Compound & Symmetry & Method & Result \\
\hline
Sr3Al2P4 & Pnnm & r2SCAN+rVV10 & centroid of the Sr-projected phonon DOS 119 cm^-1; centroid of the Al-projected phonon DOS 281 cm^-1; centroid of the P-projected phonon DOS 251 cm^-1 \\
Al$_2$SnO$_5$ & #63 & r²SCAN & maximum polar LO phonon wavenumber 917 cm^-1 \\